First-principles data

According to revPBE, the (010) surface of YCoC2 (Amm2) (11.3 Å film) (remark: doubtful: it includes the strain energy of another functional's geometry) has a surface energy of 2.15 J/m2. At the DFT (PBEsol) level, the (110) facet of thortveitite-type Mg2As2O7 (#12) (thickness t = 15.5 Å) (remark: doubtful: it includes the strain energy of another functional's geometry) shows a surface energy of 0.58 J/m2.